Pt5NiV4 (P4/mmm); r²SCAN + SOC; MAE per unit volume -0.62 MJ/m³; magnetic anisotropy energy (MAE) -0.11 meV per magnetic atom